DFT results

Ti2Ta2GeSi (P4mm) by DFT-r2SCAN → DOS within ~0.4 eV of EF 0.580 states/eV per atom
IrGa4Al (I4/mcm), Ag substituting for Ir, 12.5% Ag by DFT-PBEsol → DOS within ~0.4 eV of EF 0.346 states/eV per atom
Co5Ag2Cu (P3m1) by DFT-HSE06 → DOS within ~0.4 eV of EF 0.278 states/eV per atom, spin polarisation near the Fermi level -22.54 %, maximum site-projected spin moment 2.187 μB
IrNiSe4 (C2/m), V_Se^0 (next to 2 Ir and 1 Ni), 36-atom simulation cell by r2SCAN+D3(BJ) → DOS within ~0.4 eV of EF 0.403 states/eV per atom
RuNiCu (P3m1), Ag_Ru, 1-in-9 replacement by rev-vdW-DF2 → DOS within ~0.4 eV of EF 1.165 states/eV per atom
LaCu2O4 (I41/a) by DFT-PBEsol → DOS within ~0.4 eV of EF 0.402 states/eV per atom, spin polarisation near the Fermi level 10.04 %, maximum site-projected spin moment 0.219 μB
Ba2CuO2F2 (I4/mmm), Ba_Cu^0, 35-atom simulation cell by HSE03 → DOS within ~0.4 eV of EF 0.067 states/eV per atom
Mg5Zn2In (Fmmm), neutral O interstitial, 32-atom cell by DFT (LDA) → DOS within ~0.4 eV of EF 0.359 states/eV per atom